Computed values

r2SCAN+rVV10 predicts that CuAu5Se3 in P4/nmm has a crystallographic density Dx of 12.82 g/cm^3, a ΔE vs. competing phases of 135 meV per atom, a cohesive energy Ec of 3.42 eV/atom and a DOS at the Fermi level of 0.39 per eV per atom.
r2SCAN+U predicts that rhombohedral FeVO3 in R32 (remark: the magnetic order is undecided) has a magnetic moment of 0.60 μB per atom. When FeVO3 (phase not stated) is measured, the saturation moment per atom is 0.03 μB (4.2 K, at 11 kG, weak net moment, vibrating coil magnetometer).
DFT-r2SCAN gives rhombohedral FeCo in R-3m a crystallographic density Dx of 8.24 g/cm^3, a ΔE vs. competing phases of 229 meV per atom, a cohesive energy Ec of 4.69 eV/atom and a DOS at the Fermi level of 0.58 per eV per atom. Experiment gives FeCo (phase not stated) a density of 8031 kg/m³.
r2SCAN+DMFT at 600 K with a fixed double counting, paramagnetic predicts that orthorhombic Mn3SiC in Cmcm (double counting: fixed, bands: r2scan, kelvin: 600) has a computed paramagnetic-phase band gap from dynamical mean-field theory of 0.0 eV, a long-lived local magnetic moment (DMFT) of 1.81 μB and an equal-time local moment from DMFT of 2.52 μB.
DFT-HSE06 predicts that triclinic K8Sr2W4ReO20(AsO4) in P1 has a computed bandgap of 3.70 eV.
r2SCAN+U+rVV10 gives orthorhombic PtTiSF6 in C2221 a magnetic moment of 0.00 μB per atom.
r2SCAN+rVV10 gives FePdSnGeS4 in Pc an enthalpy of formation of -0.41 eV/atom.
DFT-r2SCAN predicts that Y2CoVN4 in P21/m has a computed bandgap of 0.17 eV.
r2SCAN+rVV10 predicts that hexagonal AlHTe in P63/mmc has a crystallographic density Dx of 4.17 g/cm^3, a ΔE vs. competing phases of 123 meV per atom, a cohesive energy Ec of 3.07 eV/atom and a DOS at the Fermi level of 0.02 per eV per atom.
r2SCAN+rVV10 predicts that CmPS3 in P21/c (remark: the magnetic order is undecided) has a site magnetic moment (max.) of 6.75 μB, a Js of 0.78 T and an energy by which FM order is favored over the best competing order of 0.0 meV per magnetic atom.
DFT-r2SCAN predicts that trigonal NdHfAl2 in P-3m1 (remark: 4f moments left out; the magnetic order is undecided) has a site magnetic moment (max.) of 0.29 μB, a Js of 0.02 T, an absolute DOS spin polarization at EF of 19 % and an energy by which FM order is favored over the best competing order of 0.0 meV per magnetic atom.
DFT-r2SCAN predicts that BaTa5Ni3 in C2/m has a volume per atom of 21.7 Å³/atom.